r²SCAN predicts that BaCa5As6 (space group Amm2) has an energy of mixing from CaAs and BaAs in the P-62m structure of 43.46 meV/atom.